Calculated properties

AuCo8 (space group I4/mmm), (001)-oriented surface, 7.1 Å thick by r²SCAN => surface formation energy 2.24 J/m^2
AsCs2Mg2P5Zn6 (space group Fmm2) by r2SCAN-L => mh* (harmonic average over directions) 0.461 m_0
BiGaGe3Te6 (space group Cm), neutral missing Ge atom (V_Ge) (site 1 of 3), supercell size: 33 atoms by DFT-LDA => N(E) within ~0.4 eV of EF 0.445 states/eV per atom
NiS2 (nickel disulfide) (space group Pnnm), (100)-oriented surface, 4.5 Å thick by GGA-PBEsol => N(E) within ~0.2 eV of EF 0.737 states/eV per atom
FePt6 (space group Immm) by GGA-PBEsol => total magnetic moment per atom 0.55 Bohr magnetons per atom
C8NbTa3Ti4 (space group P-1) by HSE => N(E) within ~0.4 eV of EF 0.245 states/eV per atom
CrN5Ti2Zr2 (space group I4/mmm), neutral missing Cr atom (V_Cr), supercell size: 50 atoms by PBEsol+DMFT => max. long-lived d moment (PM state) 2.603 Bohr magnetons, highest instantaneous on-site magnetic moment of the d electrons 2.889 Bohr magnetons
CdO5Sr4 (space group C2/m) by r²SCAN => average volume per atom 16.4 Å3/atom
Al3GaIn4P8 (space group Cm), Tl dopant on an Al site (Tl_Al) (site 2 of 2), 1 out of 6 by BLYP => theoretical largest energy gap near the Fermi level 1.272 eV, theoretical highest occupied to lowest unoccupied eigenvalue gap 1.272 eV
Mg2ZnS2Se (space group Cmc21), (110) surface, 18.0 Å film by r2SCAN+D3(BJ)-ATM+SOC (remark: doubtful: it includes the strain energy of another functional's geometry) => surface formation energy 0.60 J/m^2
ordered PtS1.25Te0.75 (space group Pm), two-dimensional crystal, 1-layer-thick film by r2SCAN+D3(BJ)-ATM+SOC (remark: doubtful) => conduction band minimum below the vacuum level 4.34 eV
Ag2BaGeS4 (space group I222), (001)-oriented surface, 11.9 Å thick by r²SCAN => E_vac − E_VBM 5.12 eV
As2CuY (space group C2/m) by r2SCAN+rVV10 => N(E) within ~0.4 eV of EF 0.187 states/eV per atom
Ru5Ni5IrCo (space group Imm2) by PBEsol+DMFT => max. long-lived d moment (PM state) 1.086 Bohr magnetons, highest instantaneous on-site magnetic moment of the d electrons 1.711 Bohr magnetons, quasiparticle mass enhancement 1/Z 1.729
Ca2Pt3Sn (space group R-3m), Fe dopant on a Pt site (Fe_Pt), 1 out of 12 by HSE (remark: doubtful: it includes the strain energy of another functional's geometry) => ΔE_sub 1.62 eV
BaCaO8Ru2 (space group P-1) by GGA-PBEsol => largest local spin magnetic moment μ_spin 0.858 Bohr magnetons
Br4Cl2TiTl2 (space group C2/m), (001)-oriented surface, 11.7 Å thick by HSE => mean NN distance 2.635 Å, film thickness measured between the outermost atomic centers 8.993 Å, separation of the closest pair of atoms 2.280 Å
AgNiTe2 (space group R-3m), Mg dopant on an Ag site (Mg_Ag), 1 out of 7 by SOGGA => ΔE_sub -0.90 eV
ordered Sn0.0625Ge0.75Si0.1875 (space group Pm), In dopant on a Ge site (In_Ge) (site 12 of 12), 1 out of 24 by GGA-PBEsol => ΔE_sub 0.76 eV
GaVO4 (space group Cmcm), Ge substituting for Ga, 1 in 6 by r²SCAN => theoretical largest energy gap near the Fermi level 3.137 eV, theoretical highest occupied to lowest unoccupied eigenvalue gap 0.039 eV
HfVO4 (space group C2/m) by HSE12 => theoretical highest occupied to lowest unoccupied eigenvalue gap 3.869 eV, largest local spin magnetic moment μ_spin 0.797 Bohr magnetons
RuRhPtAl3 (space group Amm2) by r²SCAN => average volume per atom 13.5 Å3/atom
TaNbN2 (space group P-62m), (10-10) surface, 10.3 Å film by HSE (remark: doubtful: it includes the strain energy of another functional's geometry) => surface formation energy 3.49 J/m^2
ZrMo2O8 (zirconium molybdate) (space group P-3m1), Zn dopant on a Mo site (Zn_Mo), 16.7% Zn doping by TASK => net spin magnetisation per cell 3.998 Bohr magnetons, largest local spin magnetic moment μ_spin 1.565 Bohr magnetons
A15 trimolybdenum silicide (space group Pm-3n) by mBEEF (remark: doubtful: the average over energy may be far from the value at the Fermi level itself, and can even change the other way) => N(E) within ~0.4 eV of EF 0.471 states/eV per atom
AlHf2N MAX phase, neutral N antisite on the Al site (N_Al), 32-atom cell, μi = μi(pure element) by GGA-PBEsol => defect formation energy 1.31 eV
Cd4HgSSe4 (space group Imm2), neutral native Se interstitial (Se_i), supercell size: 30 atoms by r²SCAN => theoretical largest energy gap near the Fermi level 0.713 eV, theoretical highest occupied to lowest unoccupied eigenvalue gap 0.713 eV
ScZr2P (space group Cmcm), (010) surface, 10.4 Å film by MS-PBEl (remark: doubtful: it includes the strain energy of another functional's geometry) => surface formation energy 1.48 J/m^2
InAl4N5 (space group I-4) by r²SCAN => formation energy -1.28 eV/atom
GaMnNiPd (space group I-4m2) by r²SCAN => formation energy -0.46 eV/atom
RhSc3 (space group Pnma), (001)-oriented surface, 9.0 Å thick by r²SCAN => mean NN distance 2.647 Å, film thickness measured between the outermost atomic centers 8.230 Å, separation of the closest pair of atoms 2.515 Å
GaS2 (space group P-1), two-dimensional crystal, 1-layer-thick film by rVV10 => effective mass of electrons 0.39 m_0